- interstitial B at the (114)[1$\bar{1}$0] symmetric tilt grain boundary in C11b MoSi$_{2}$, A = 0.81 nm² per solute: RPBE (remark: not checked against measurements) segregation energy from an interstitial site in bulk MoSi2 (negative if bound) (most stable site) -1.69 eV